First-principles data

- bare Pt(111) surface, one impact of a neutral 6.8 eV Xe atom, polar angle of incidence 30°, impact parameters of 0.97 Å and 1.60 Å with respect to two first-layer Pt atoms, surface temperature 0 K, depth counted downward from the top host atom: r2SCAN molecular dynamics (remark: one trajectory, not a mean) projectile depth position (t = 129.1 fs) -2.09 Å, projectile depth position (t = 165.1 fs) -2.51 Å, projectile depth position (t = 195.1 fs) -2.89 Å, projectile depth position (t = 225.1 fs) -3.29 Å, projectile depth position (t = 285.1 fs) -4.06 Å, projectile depth position (t = 315.1 fs) -4.44 Å
- clean (-111) surface of monoclinic HfO<sub>2</sub>, one impact of a neutral 25 eV Ar atom, incident along the normal, aimed at a point 0.1 Å from the highest Hf atom, on a line that passes 1.69 Å from O at the top and 0.10 Å from Hf 0.9 Å below the top, slab at 0 K, depths below the host's highest atom, negative above it: r2SCAN molecular dynamics (remark: one trajectory, not a mean) projectile depth position (t = 39.4 fs) -0.95 Å, projectile depth position (t = 48.5 fs) -1.59 Å, projectile depth position (t = 57.3 fs) -2.22 Å, projectile depth position (t = 66.1 fs) -2.86 Å
- graphite(0001) surface, one impact of a neutral 14 eV Ar atom, polar angle of incidence 60°, impact parameters of 1.42 Å and 1.17 Å with respect to two first-layer C atoms, surface temperature 0 K, depth counted downward from the top host atom: r2SCAN molecular dynamics (remark: one trajectory, not a mean) projectile depth position (t = 45.6 fs) -1.92 Å, projectile depth position (t = 51.2 fs) -1.90 Å, projectile depth position (t = 70.3 fs) -2.15 Å, projectile depth position (t = 89.4 fs) -2.62 Å, projectile depth position (t = 117.9 fs) -3.42 Å, projectile depth position (t = 137 fs) -3.95 Å
- H-terminated Si(100)-(2×1) (one H per dimer atom), one impact of a neutral 25 eV Ar atom, incident along the normal, aimed at a point 0.1 Å from the middle of the widest gap between the top atoms, on a line that passes 1.91 Å from Si 1.2 Å below the top and 0.15 Å from Si 2.5 Å below the top, slab at 0 K, depths below the host's highest atom, negative above it: r2SCAN molecular dynamics (remark: the slab is thin for this impact; one trajectory, not a mean) projectile depth position (t = 39.9 fs) 1.09 Å, projectile depth position (t = 41.8 fs) 1.19 Å, projectile depth position (t = 166.4 fs) 2.22 Å, projectile depth position (t = 291.8 fs) 3.09 Å, projectile depth position (t = 417.2 fs) 3.77 Å, projectile depth position (t = 542.6 fs) 3.41 Å